Calculated properties

According to DFT-r2SCAN, ScPt2Zn3 in P6/mmm has a CIELAB lightness L* of 73, a CIELAB a* of 10, a b* coordinate in CIELAB colour space of 1 and a CIELAB chroma C* of 10.
According to DFT-r2SCAN, NbV3Cr4 in P4/mmm has a CIELAB lightness L* of 79, a CIELAB a* of -1, a b* coordinate in CIELAB colour space of -4 and a CIELAB chroma C* of 4.